K2HgSnSe4 [I-42m, no. 121], (0 0 1) facet, 10.4 Å thick film by LDA (remark: doubtful: the gap is so narrow that the bands may be crossed or inverted) → computed band gap 0.02 eV [measured: bulk K2HgSnSe4 (tetragonal): band gap = 2.01 eV]
CsRb2Au3Sb2 [C2/m] by HSE06 → computed band gap 1.52 eV
Mo2S2SeTe [Cm] by HSEsol → computed band gap 1.31 eV
Ag2B2SSe3 [C2, no. 5], (1 0 0) facet, 4.5 Å thick film by PBEsol → computed band gap 0.98 eV
NaLa2TlS4 [P2/m] by LDA → computed band gap 1.52 eV
RbScTe2 [R-3m], (11-20) surface, 6.4 Å film by TASK → computed band gap 1.53 eV
Y2Ti2Ga2B [C2/m, no. 12] by r2SCAN+rVV10 → computed band gap 0.00 eV
Ca3MoO6 [R-3, no. 148] by mTASK → computed band gap 3.68 eV
Pt2Ag3 [P42/m, no. 84], (0 0 1) facet, 8.0 Å thick film by HSE06 → computed band gap 0.00 eV
CrSb3Se8 [R-3m] by r2SCAN+rVV10 → computed band gap 0.00 eV
NbNi2Si2 [I4/mmm], (100) surface, 5.4 Å film by HSE06 → computed band gap 0.00 eV
KCdSbCl6 [P312, no. 149], (11-20) facet, 13.7 Å thick film by N12-SX → computed band gap 4.31 eV
MoRuGe, (11-20) film, approximately 8 Å thick, indexed in the ordered unit cell, with W on the outermost Ru sites by HSEsol → computed band gap 0.00 eV
Ti6CO2 [Pnnm, no. 58], (0 0 1) facet, 17.8 Å thick film by HISS → computed band gap 0.00 eV
Cs2PtF6 [P-3m1], (10-10) surface, 10.7 Å film by HSE06 → computed band gap 4.93 eV
In4NP3 [P3m1, no. 156] by r2SCAN+D3(BJ) → computed band gap 0.00 eV